Computed values

atomistic model 3 of SiO$_2$ on the (001) surface of silicon, Si atom (bonded to 1 O at 1.64 Å and 2 Si at 2.32 to 2.33 Å; 0.0 Å from the defect's centre; 0.8 Å into the Si from the interface) at a Si dangling bond (backed by two Si and one O) (charge 0; spin moment 1 μB; 0.8 Å into the Si from the interface) in a stack; HSE06 (remark: one small model of the interface); ground-state Si partial charge from intrinsic atomic orbitals: 0.55 e